DFT results

At the r2SCAN+rVV10 level, a neutral vacancy on the Ru sublattice (site 2 of 3) in V₂Mn₃Ru₃ (No. 160) (pure-element reservoirs, 32-atom supercell) (remark: doubtful) shows a ΔEf of 2.07 eV.
At the SCAN level, LaRhGa₄SiGe (No. 99) shows a D(E) averaged from about 0.4 eV below to about 0.4 eV above EF of 0.323 states/eV per atom.
According to HSE06 hybrid DFT, the BaMoO₄ (001) surface (No. 11) (slab thickness = 22.4 Å) has a specific surface energy of 0.25 J/m2.
At the PET-OMat-S (machine-learned potential) level, Y3NiCu2Al3 (P-62m) shows a compression modulus of 82 GPa.
According to MACE-MPA-0 (machine-learned potential), Ti4SnBiN2 (P-6m2) has a Voigt–Reuss–Hill shear modulus of 71.19 GPa, a Young's modulus (Voigt–Reuss–Hill average) of 179.6 GPa, a second-order elastic constant C11 of 228.6 GPa, a second-order elastic constant C12 of 80.51 GPa, a second-order elastic constant C13 of 70.94 GPa and a second-order elastic constant C33 of 226.8 GPa.
At the HSE06 hybrid DFT level, Sn at the Sb position in YCd₂SbO₆ (No. 146) (substituted fraction x = 1/4) shows a substitutional energy of 2.44 eV.
According to r2SCAN meta-GGA, neutral interstitial Ba in Ba₄Pd₃ (No. 220) (28-atom simulation cell) has a maximum host-atom displacement of 3.041 Å.
According to DFT (PBEsol), the NbRu₂Al (110) surface (No. 123) (slab thickness = 6.5 Å) has a specific surface energy of 2.58 J/m2.
At the DFT-LDA level, the UPdGa (101̄0) surface (No. 189) (slab thickness = 17.6 Å) shows a workfunction of 3.56 eV.
At the DFT (PBEsol) level, a neutral V vacancy in VRu2Zn (P4/mmm) (32-atom cell, from the pure elements) shows a ΔEf of 4.16 eV.
At the HSE06 hybrid DFT level, Mo at the Zr position (16-fold site) in Zr₂CoGa (No. 11) (substituted fraction x = 1/16) (remark: doubtful: the average over energy may be far from the value at the Fermi level itself, and can even change the other way) shows a D(E) averaged from about 0.4 eV below to about 0.4 eV above EF of 0.538 states/eV per atom.
At the vdW-DF3-opt2 level, the (11-20) surface of AlB2 (P6/mmm) (9.0 Å film) shows a workfunction of 4.88 eV.
According to r2SCAN meta-GGA, the Nb₂CP MAX phase (112̄0) surface (slab thickness = 8.2 Å) has a D(E) averaged from about 0.2 eV below to about 0.2 eV above EF of 0.590 states/eV per atom.
According to r2SCAN+SOC, the Ta₉Nb₂ (001) surface (No. 12) (slab thickness = 10.9 Å) has a workfunction of 3.75 eV.
At the DFT (PBEsol) level, Ag at the Cu position (site 2 of 2) in BaCu₃O₄ (No. 65) (substituted fraction x = 1/12) (remark: doubtful: the moment doesn't fit the electron count, so bands are partly filled on this k-mesh) shows a D(E) averaged from about 0.4 eV below to about 0.4 eV above EF of 0.340 states/eV per atom, a spin polarization near the Fermi level of 0.82 %, a net spin magnetization integrated over the cell of 1.084 μ_B and a largest local spin magnetic moment μ_spin of 0.269 μ_B.
According to MACE-MPA-0 (machine-learned potential), a neutral Ge-on-Sn antisite (site 1 of 4) in Sn4Ge11Si (P3m1) (48-atom cell, from the pure elements) has a ΔEf of -0.10 eV.
At the r2SCAN meta-GGA level, a neutral vacancy on the Sn sublattice (10-fold site) in Y₃NiSn₅ (No. 157) (27-atom simulation cell) shows an average outward displacement of the defect's nearest neighbors of -0.052 Å.
According to MACE-MPA-0 (machine-learned potential), TaRuCu3Pt (R3m) (remark: doubtful: the cell and its end members may not have kept one structure) has an alloy formation enthalpy from the F4̄3m parent compounds TaRuCu₄ and TaRuPt₄ of -55.85 meV atom⁻¹.
According to MS-B86bl, a neutral Ni-on-As antisite in Ca6NiAs2 (P-62m) (27-atom cell, from the pure elements) (remark: doubtful: it includes the strain energy of another functional's geometry) has a ΔEf of 3.23 eV.
According to DFT (PBEsol), MgAgLa₄HgSn (No. 47) (remark: doubtful: the cell and its end members may not have kept one structure) has an alloy formation enthalpy from the Pmmm parent compounds Mg₂La₄HgSn and Ag₂La₄HgSn of 16.82 meV atom⁻¹.
At the r2SCAN meta-GGA level, a neutral Cl vacancy in CsClF2 (R-3m) (32-atom cell) shows a net spin magnetization integrated over the cell of 1 μ_B and a largest local spin magnetic moment μ_spin of 0.238 μ_B.
According to optB88-vdW, the BaRh₂In (101̄0) surface (No. 194) (slab thickness = 8.0 Å) has a D(E) averaged from about 0.2 eV below to about 0.2 eV above EF of 0.943 states/eV per atom.
According to HSEsol, the Ag₅F₄Br (100) surface (No. 87) (slab thickness = 11.7 Å) has a CBM depth below vacuum of 4.57 eV.
At the vdW-DF level, the HfAuAg (110) surface (No. 123) (slab thickness = 9.9 Å) shows a workfunction of 4.18 eV.